Calculated properties

Task: estimate the LDA result for the (100) surface of ZnCdMgO$_{3}$ (Imm2) (5.0 Å thick layer).
Answer: IP 5.8 eV

Task: estimate the PBE result for the (11-20) surface of TiWN (P3m1) (6.0 Å film).
Answer: average DOS within approximately ±0.2 eV of the Fermi level 0.682 states/eV per atom